DFT results

| crystal | symmetry | theory | remark | result |
|---|---|---|---|---|
| monoclinic CoGe | - | PBEsol + Boltzmann transport | the same calculation in r2SCAN missed its lab check | electron–phonon-limited resistivity ρxx(673 K) along a 117 micro-ohm cm; ρyy at 673 K (phonon-limited, along b) 15.9 micro-ohm cm; phonon-limited ρzz at T = 673 K 99.6 micro-ohm cm; phonon-limited resistivity at 673 K, xz component 3.00 micro-ohm cm; ρph,avg at 673 K (average over directions) 36.8 micro-ohm cm |
| YCoGe2 | Cmcm | RPBE + Boltzmann transport | the same calculation in r2SCAN missed its lab check | a-axis phonon-limited resistivity at 673 K 51.7 micro-ohm cm; electron-phonon resistivity at 673 K along [010] 169 micro-ohm cm; c-axis phonon-limited resistivity at 673 K 41.2 micro-ohm cm; ρph,avg at 673 K (average over directions) 60.6 micro-ohm cm |